When an In atom (bonded to 6 O; 3.11 Å from the defect) at an O vacancy (charge +2; the missing O was bonded to 2 In and 1 Ga; nearest metals Ga at 2.3 Å, In at 2.5 Å, In at 2.6 Å, Zn at 2.9 Å and In at 3.1 Å) in amorphous 3:2:1 indium-gallium-zinc oxide is calculated with LAK on r2SCAN geometries (remark: such values missed their lab check, which had only other elements; a learned potential made the glass), the ¹¹⁵In quadrupole coupling C_Q (eQV_zz/h) is -357 MHz.
When an ordered monolayer of the aminosilane C10H17NSi (O-H* + R-SiMe2(NMe2) → O-SiMe2R* + HNMe2, R = phenyl) on hydroxylated wurtzite ZnO(0001), with 5.6 bridging OH per nm² is calculated with r2SCAN+rVV10 on rev-vdW-DF2 geometries (remark: not checked against measurements; the polar slab has an unscreened field; a small difference, which magnifies errors; at one density or more, includes a rearrangement of the surface), the grafting energy per additional molecule between grafting densities of 2.22 and 2.77 nm⁻² (negative = favourable) is -0.5 eV.
When Sr on Zr's site in monoclinic ZrO2 (P21/c) (net spin 0 μB at charge 0 and 1 μB at charge -1, in a metastable form at charge -1) is calculated with r²SCAN (remark: one charge is never the lowest (negative U)), the configuration coordinate displacement ΔQ for the 0/-1 transition is 7.21 amu^½ Å and the max. atomic displacement, 0/-1 is 1.35 Å.
When monoclinic (P21/c) Hf0.5Zr0.5O2 with Sc on 6.25% of the cation sites and H on 3.12% of the anion sites (stress-free, one quasi-random Hf15Zr15Sc2O62H2 cell) is calculated with r²SCAN, the average low-frequency dielectric constant at constant strain is 18.3, the smallest principal component of the clamped static dielectric tensor is 15.4, the second-largest principal static permittivity at constant strain is 19.1 and the highest principal static k value at fixed strain is 20.4.
We ran rev-vdW-DF2 on the band of the Si-O stretch of O bonded to Hf and Si (mixed with the symmetric Hf-O stretch of O bonded to Hf and Si; motion of the slab's own bonds; the higher in wavenumber of 2 such; one mode per cell) at the reacting site after the step (O)2HfCl2* + H2O → (O)2HfCl(OH)* + HCl (earlier: HfCl4 binds at O-H and loses Cl as HCl, then the grafted group loses Cl as HCl to another O-H) on amorphous SiO₂ with 4.1 OH/nm² (slab model with a cell area of 1.5 nm²) (remark: such values missed their lab check in r2SCAN+rVV10; one small patch, and a learned potential made the glass; the product may have lower forms) and found that its harmonic frequency ω is 1092 cm^-1.
When SiH₃OCH₃* dissociation to SiH₂OCH₃* + H* over Si-terminated HfSi(210) (lattice constants b < c < a) is calculated with harmonic transition-state theory on optB88-vdW//rev-vdW-DF2 (remark: the same calculation in rev-vdW-DF2 missed its lab check on barriers), the 200 °C forward rate constant, log10(k/s⁻¹) is 12.3, the 300 °C forward rate constant, log10(k/s⁻¹) is 12.5, the 400 °C forward rate constant, log10(k/s⁻¹) is 12.6, the base-10 logarithm of the per-site reverse rate constant in s⁻¹ at 300 °C and unit coverages is 12.5 and the log10 of the reaction probability per gas-surface collision at 300 °C is 0.0.
When an O atom (bonded to 2 Ga and 1 Zn; to 2 Ga and 2 Zn without the defect; 2.55 Å from the defect) at interstitial H (charge +1; as a hydroxyl; nearest metals Ga at 2.5 Å, Zn at 2.6 Å, Zn at 2.7 Å, Ga at 2.8 Å and Zn at 3.0 Å) in Ga-Zn-O in the amorphous phase (Ga:Zn at. ratio 1:2) is calculated with HSE06 on r2SCAN geometries (remark: such values missed their lab check; a learned potential made the glass; includes a lasting rearrangement of the glass), the ¹⁷O quadrupole coupling C_Q (eQV_zz/h) is 3.65 MHz.
We ran GGA-PBEsol on diffusion of the substitutional Si–V_Al complex along the [11̄0]-axis Σ3 (111) symmetric tilt grain boundary of IrAl (CsCl type) (remark: not checked against measurements) and found that its E_seg relative to the same defect in bulk IrAl (negative = bound) is 0.73 eV.
We ran ωB97M-V/C-PCM//B3LYP-D4 on F⁻ attack on the germanium model cluster Ge(GeH₃)(OH)₂-GeH₃ with Ge–Ge bond rupture in aqueous solution (2 added explicit waters, c(etchant) = 1 mol/L, direct no-adduct path instead of the lowest path located) (remark: this method missed its lab check; ωB97M-V's barriers for Ge and SiGe are far above those from measured etch rates) and found that its maximum Gibbs energy rise from the reactants or any minimum to a later transition state at 25 °C is 89.3 kJ mol⁻¹.
We ran binary-encounter-Bethe (BEB) theory on G0W0 levels//ωB97X-D3(BJ) on gaseous SnF3Cl (name: chlorotrifluorotin) (remark: not checked against measurements) and found that its electron energy at the peak of the ionisation cross section is 94 eV.
We ran ωB97M-V/SMD//B3LYP-D4 on H₃PO₄-assisted hydrolysis of the Si-H bond in Si(GeH₃)₃-H, a SiGe cluster model, in water (with 3 extra water molecules treated explicitly, 1 mol L⁻¹ etchant, direct pathway involving no adduct) (remark: this method missed its lab check) and found that its G_rel of the reactant complex (RC) at 25 °C, with the infinitely separated reactants set to zero is 30.4 kJ mol⁻¹, its Gibbs free energy of activation for Si–O bond formation, Si–H bond cleavage and 4 H transfers at 25 °C relative to the separated reactants is 147.6 kJ mol⁻¹ and its Gibbs free energy of the product complex relative to the separated reactants at 25 °C is -6.2 kJ mol⁻¹.
We ran r²SCAN on an O atom (bonded to 1 In and 2 Ga; 2.48 Å from the defect) at interstitial H (charge +1; as a hydroxyl; nearest metals Ga at 2.4 Å, Ga at 2.5 Å, Ga at 2.5 Å, Ga at 2.6 Å and In at 3.2 Å) in In-Ga-O in the amorphous phase (In:Ga at. ratio 1:1) (remark: such values missed their lab check; a learned potential made the glass) and found that its ¹⁷O quadrupole coupling C_Q (eQV_zz/h) is 5.32 MHz and its η (EFG) is 0.43.
When the reaction of [Cr(NO₃)(H₂O)₅]²⁺ with NO₃⁻ in water to give [Cr(NO₃)₂(H₂O)₄]⁺ and H₂O (ligand, in any protonation state: nitrate) is calculated with PBE0-D3(BJ)/SMD//B3LYP-D4 with no outer waters (remark: the same calculation in ωB97M-V/SMD missed its lab check; the method's mean absolute error on like measurements is 10.0 log units), the log K for binding at 25 °C is 3.6.
When layered hexagonal (held flat) Zn0.67Mg0.33O with Zr on 4.17% of the cation sites and compensating vacancies on 4.17% of the cation sites (stress-free, one quasi-random Zn28Mg16Zr2O48 cell) is calculated with GGA-PBEsol (remark: not checked against measurements), the energy difference from the wurtzite phase, E − E_wurtzite is 23.3 meV per formula unit.
We ran harmonic transition-state theory on rev-vdW-DF2 on the reaction HCOOH* → HCOO* + H* on Mo(321) precovered with 7.2 Cl per nm² (1.11 nm² cell) (remark: this method missed its lab check on clean surfaces' barriers; the layer rearranges into a higher form than its reference, and a lower one may exist) and found that its 200 °C forward rate constant, log10(k/s⁻¹) is 11.4, its 300 °C forward rate constant, log10(k/s⁻¹) is 11.9 and its 400 °C forward rate constant, log10(k/s⁻¹) is 12.2.
When a Ga atom (with a share of the trapped electrons; neighbours O at 1.85, 1.89 and 1.91 Å; nearest metal Ga at 2.39 Å; 1.63 Å from the defect) at an O vacancy holding one H (charge -1; as H on metal; the missing O was bonded to 1 In and 2 Ga; nearest metals Ga at 1.4 Å, Ga at 1.6 Å, In at 2.4 Å, Ga at 2.9 Å and Ga at 3.4 Å) in In-Ga-O in the amorphous phase (In:Ga at. ratio 1:5) is calculated with HSE06 ΔSCF on r2SCAN geometries (remark: not checked against measurements; a learned potential made the glass; metals trap two of the electrons, and in HSE06 such forms are almost never as stable as charge +1; without the cell's charged background, about 0.2 eV higher per unit of positive charge), the E_B(Ga 2p) − ⟨E_B(Ga 2p, defect-free film)⟩ is -0.72 eV.